DFT results

| crystal | symmetry | case | functional | remark | γ_surf [J/m2] |
|---|---|---|---|---|---|
| HfSnO4 | P2/c, no. 13 | (0 2 1) surface | r2SCAN | - | 1.6 |
| K2Mo2O7 | P-1, no. 2 | (0 1 1) surface | r2SCAN | - | 0.3 |
| Ag2MgGeTe4 | I-42m | (116) surface | r2SCAN+rVV10 | perhaps lowered by a distortion | 0.5 |
| HgIn4As4Se | R3m, no. 160 | (11-23) surface | r2SCAN+rVV10 | - | 0.7 |
| BiInO4 | P21/c, no. 14 | (1 1 -1) surface | r2SCAN | - | 1.0 |
| HfNi4Pd | F-43m, no. 216 | (3 3 1) surface | r2SCAN | - | 2.5 |
| Nb4AlC2 | Cmcm | (131) surface | PBEsol | - | 2.6 |
| Y16Mo15O44(AsO4) | P-1, no. 2 | (0 1 -1) surface | r2SCAN+U | - | 1.6 |
| Bi2(SeO3)2(SeO4) | C2/c, no. 15 | (1 1 0) surface | r2SCAN | - | 0.3 |
| PdTl | P63/mmc, no. 194 | (11-20) surface | r2SCAN | - | 0.7 |
| Ba24CrSi7O40 | I-4m2, no. 119 | (1 1 2) surface | r2SCAN | - | 0.8 |
| Sr2Pd2Sb | C2/c, no. 15 | (1 1 -3) surface | r2SCAN+rVV10 | - | 0.9 |
| PbTi2O6 | Pbcn, no. 60 | (0 2 1) surface | r2SCAN+rVV10 | - | 1.3 |
| Na3Au2Pb | Fmm2, no. 42 | (0 1 0) surface | r2SCAN | - | 0.3 |
| Bi2WO6 | Aea2, no. 41 | (1 2 0) surface | r2SCAN | perhaps lowered by a distortion | 0.7 |
| Ag16Ga8B8SeS31 | P1, no. 1 | (1 0 0) surface | r2SCAN | - | 0.4 |